DFT results

With HISS, we obtain for Ni2AuAg3 (P4/mmm) a near-Fermi-level density of states (DOS, window half-width ≈ 0.2 eV) of 0.234 states/eV per atom, a spin polarization near E_F of -2.00 % and a maximum site-projected spin moment of 1.015 μ_B.
With LAK, we obtain for tetragonal InScCu2O2Te2 (P4mm, no. 99) (P = 15 GPa) a near-Fermi-level density of states (DOS, window half-width ≈ 0.2 eV) of 0.190 states/eV per atom.
With HSE12s, we obtain for trigonal Ru2NiAl3 (P-3m1, no. 164) (P = 5 GPa) a near-Fermi-level density of states (DOS, window half-width ≈ 0.2 eV) of 0.175 states/eV per atom.
With HSE06, we obtain for Ti2InN (R-3m) a near-Fermi-level density of states (DOS, window half-width ≈ 0.2 eV) of 0.363 states/eV per atom and a mean Fermi velocity ⟨v_F⟩ of 3.425 10⁵ m/s.
Calculations on hexagonal RhB (P63/mmc, no. 194) with HSE06 yield a near-Fermi-level density of states (DOS, window half-width ≈ 0.2 eV) of 0.094 states/eV per atom.
With HSE06+D3(BJ), we obtain for 3R-TaSe2 (R3m) (+4.5% shear strain between [1-100] and [11-20]) a near-Fermi-level density of states (DOS, window half-width ≈ 0.2 eV) of 0.588 states/eV per atom, a mean Fermi velocity ⟨v_F⟩ of 3.602 10⁵ m/s, a strain-induced change in total energy of 8.912 meV per atom and a shear stress component of 3.075 GPa.
Calculations on 3R-TaS2 (R3m, no. 160) (under biaxial strain of -1% in the (0001) plane) with rev-vdW-DF2 yield a near-Fermi-level density of states (DOS, window half-width ≈ 0.2 eV) of 0.750 states/eV per atom, a mean Fermi velocity ⟨v_F⟩ of 2.706 10⁵ m/s, a strain-induced change in total energy of 3.369 meV per atom and a mean in-plane stress (negative in compression) of -2.894 GPa.
Calculations on Hf2TiMnAl3 (P6mm) (-1% uniaxial strain along [11-20]) with r2SCAN (remark: doubtful) yield a near-Fermi-level density of states (DOS, window half-width ≈ 0.2 eV) of 0.477 states/eV per atom, a spin polarization near E_F of 41.02 %, a maximum site-projected spin moment of 3.405 μ_B, a strain-induced change in total energy of 1.001 meV per atom and a uniaxial tensile stress (negative in compression) of -1.853 GPa.
With optB88-vdW, we obtain for rhombohedral Ta2W3Ti2 (R-3m, no. 166) a near-Fermi-level density of states (DOS, window half-width ≈ 0.2 eV) of 1.223 states/eV per atom.
With PBEsol, we obtain for orthorhombic Au4CuGa (Cmmm, no. 65) a near-Fermi-level density of states (DOS, window half-width ≈ 0.2 eV) of 0.336 states/eV per atom, a polycrystalline shear modulus in the Voigt-Reuss-Hill approximation of 22.09 GPa, a modulus of elasticity (Hill average) of 63.32 GPa, a direction-averaged Drude plasma frequency of 7.717 eV, a direction-averaged ρλ of 8.973 10⁻¹⁶ Ω m² and an isotropic Poisson ratio (VRH) of 0.433.
With HISS, we obtain for Ti2AlN MAX phase a near-Fermi-level density of states (DOS, window half-width ≈ 0.2 eV) of 0.337 states/eV per atom.
With r2SCAN+SOC, we obtain for monoclinic Sn2SiGe3 (Cm, no. 8) a near-Fermi-level density of states (DOS, window half-width ≈ 0.2 eV) of 0.011 states/eV per atom.
With r2SCAN, we obtain for hexagonal AgLaSn (P63/mmc, no. 194) (using the MgLaSn cell parameters) a near-Fermi-level density of states (DOS, window half-width ≈ 0.2 eV) of 0.367 states/eV per atom, a direction-averaged Drude plasma frequency of 2.413 eV, a Drude ħω_p (ab-plane component) of 2.659 eV, a Drude ħω_p (c-axis component) of 1.826 eV, a direction-averaged ρλ of 39.72 10⁻¹⁶ Ω m² and a basal-plane resistivity scaling figure of merit (ρ_0λ) of 35.19 10⁻¹⁶ Ω m².
With LDA, we obtain for tetragonal WSe4 (P4/mcc, no. 124) (remark: doubtful) a near-Fermi-level density of states (DOS, window half-width ≈ 0.2 eV) of 0.504 states/eV per atom.
With MS-B86bl, we obtain for tetragonal MnNbPt2 (P4/mmm, no. 123) a near-Fermi-level density of states (DOS, window half-width ≈ 0.2 eV) of 0.283 states/eV per atom, a mean Fermi velocity ⟨v_F⟩ of 5.390 10⁵ m/s, a spin polarization near E_F of -69.25 % and a maximum site-projected spin moment of 2.985 μ_B.
Calculations on Sn3TeS3Se2 (P3m1) with HSE06+D3(BJ) yield a near-Fermi-level density of states (DOS, window half-width ≈ 0.2 eV) of 0.087 states/eV per atom.
Calculations on cubic ordered RuGa0.5Al0.5 (Fm-3m, no. 225) (using the Co2GaAl cell parameters) with HSE06 yield a near-Fermi-level density of states (DOS, window half-width ≈ 0.2 eV) of 0.527 states/eV per atom and a mean Fermi velocity ⟨v_F⟩ of 7.182 10⁵ m/s.
Calculations on Zr4AlC2Sb (P-6m2) with r2SCAN yield a near-Fermi-level density of states (DOS, window half-width ≈ 0.2 eV) of 0.365 states/eV per atom.
With TM, we obtain for tetragonal Pt5InSi (P4/mmm, no. 123) a near-Fermi-level density of states (DOS, window half-width ≈ 0.2 eV) of 0.445 states/eV per atom.
With WC, we obtain for orthorhombic Ti3Ru (Immm, no. 71) (using the Zr3Ru cell parameters) a near-Fermi-level density of states (DOS, window half-width ≈ 0.2 eV) of 1.358 states/eV per atom and a mean Fermi velocity ⟨v_F⟩ of 1.843 10⁵ m/s.
Calculations on tetragonal LuRuZn2 (I4/mmm, no. 139) with PBEsol yield a near-Fermi-level density of states (DOS, window half-width ≈ 0.2 eV) of 0.375 states/eV per atom, a mean Fermi velocity ⟨v_F⟩ of 6.084 10⁵ m/s, a polycrystalline shear modulus in the Voigt-Reuss-Hill approximation of 43.72 GPa, a modulus of elasticity (Hill average) of 118.0 GPa, a C11 of 168.1 GPa and a C12 of 130.8 GPa.
With r2SCAN+rVV10, we obtain for tetragonal BaFeRhP2 (I-4m2, no. 119) a near-Fermi-level density of states (DOS, window half-width ≈ 0.2 eV) of 0.370 states/eV per atom.
With r2SCAN+rVV10, we obtain for fcc Cu a near-Fermi-level density of states (DOS, window half-width ≈ 0.2 eV) of 0.284 states/eV per atom, a mean Fermi velocity ⟨v_F⟩ of 11.41 10⁵ m/s, a direction-averaged Drude plasma frequency of 9.300 eV and a direction-averaged ρλ of 6.524 10⁻¹⁶ Ω m². As measured, it has a plasma energy of 8.7 eV (Drude fit with constant interband permittivity).
Calculations on orthorhombic HfB (Cmcm, no. 63) (using the NbB cell parameters) with MS-B86bl yield a near-Fermi-level density of states (DOS, window half-width ≈ 0.2 eV) of 0.571 states/eV per atom and a mean Fermi velocity ⟨v_F⟩ of 4.272 10⁵ m/s.